DFT results

## Cs$_{2}$Sn$_{2}$BrCl$_{5}$ (space group Cm)
r2SCAN+rVV10 results
CBM effective mass: 0.91 m_0

## Cs3Rb2LiSb2 (space group R-3m)
r2SCAN results
CBM effective mass: 0.20 m_0

## ordered In$_{0.2}$Al$_{0.8}$N (space group I$\bar{4}$m2)
PBEsol results
CBM effective mass: 0.27 m_0

## RbBeCl$_{3}$ (space group Cmc2$_{1}$)
PBEsol+D3(BJ) results
CBM effective mass: 0.44 m_0

## LiHg$_{2}$GaTe$_{4}$ (space group I$\bar{4}$2m)
mBJ results
CBM effective mass: 0.13 m_0

## Ba$_{2}$TlVO$_{6}$ (space group I4/m)
HSE06 results
remark: doubtful
CBM effective mass: 0.31 m_0

## Cs$_{2}$HgPbSe$_{4}$ (space group I$\bar{4}$)
LDA results
CBM effective mass: 0.24 m_0

## CdGaAsSe (space group R3m)
r2SCAN results
CBM effective mass: 0.05 m_0

## MgPb$_{4}$Se$_{5}$ (space group C2/m)
r2SCAN results
CBM effective mass: 0.22 m_0

## Al2AsSb (space group P3m1)
TM results
CBM effective mass: 0.13 m_0

## LaHgO$_{6}$I (space group P312)
rVV10 results
CBM effective mass: 0.52 m_0

## Al6As5Sb (space group P-4m2)
r2SCAN+D3(BJ)-ATM results
remark: doubtful
CBM effective mass: 0.31 m_0

## Zn₂AsBr (space group I4̄2d)
optPBE-vdW results
CBM effective mass: 0.10 m_0

## Na$_{2}$InSbI$_{5}$Br (space group P1)
r2SCAN results
remark: doubtful
CBM effective mass: 0.68 m_0

## ScAgS$_{2}$ (space group R$\bar{3}$m)
PBEsol results
remark: doubtful
CBM effective mass: 0.39 m_0

## Sc$_{2}$Hf$_{2}$O$_{7}$ (space group C2/m)
r2SCAN results
remark: doubtful
CBM effective mass: 1.96 m_0

## Pb$_{3}$SnSe$_{3}$Te (space group R3m)
r2SCAN+rVV10 results
remark: doubtful
CBM effective mass: 0.13 m_0

## PbZn$_{3}$TeSe$_{2}$S (space group Pm)
PBEsol results
CBM effective mass: 0.30 m_0

## BaMg$_{5}$P$_{4}$ (space group P$\bar{3}$m1)
r2SCAN results
CBM effective mass: 0.45 m_0

## MgBeZn2Te4 (space group P3m1)
PBEsol results
CBM effective mass: 0.13 m_0

## Sr$_{2}$Ca$_{2}$Pb$_{2}$P$_{2}$BiSb (space group Cm)
rMS-RPBEl results
remark: doubtful
CBM effective mass: 0.45 m_0

## Sc$_{4}$GaAlN$_{6}$ (space group Amm2)
r2SCAN results
CBM effective mass: 0.34 m_0

## Sc$_{3}$VO$_{4}$Cl$_{4}$ (space group Fmm2)
HSE12 results
remark: doubtful
CBM effective mass: 4.36 m_0

## In$_{2}$Ga$_{4}$NP$_{4}$As (space group P1)
r2SCAN+D3(BJ)+SOC results
CBM effective mass: 0.09 m_0

## CuInAl$_{3}$GaS$_{8}$ (space group R3m)
HSE06 results
CBM effective mass: 0.21 m_0

## RbCdP (space group P4/nmm)
r2SCAN results
remark: doubtful
CBM effective mass: 0.19 m_0

## MgBePb$_{2}$As$_{4}$ (space group I$\bar{4}$)
HSE12s results
CBM effective mass: 0.05 m_0

## Na$_{2}$RhO$_{2}$F (space group P$\bar{3}$m1)
PBEsol results
CBM effective mass: 1.36 m_0

## RbLi2ScSb2 (space group P-3m1)
PBEsol results
remark: doubtful
CBM effective mass: 0.70 m_0

## Ba3WO6 (space group R-3)
PBEsol results
CBM effective mass: 0.99 m_0

## NaBiF6 (space group R-3)
GLLB-SC results
CBM effective mass: 1.50 m_0

## ZnNi$_{5}$V$_{4}$O$_{16}$ (space group C2/m)
r2SCAN results
remark: doubtful
CBM effective mass: 3.39 m_0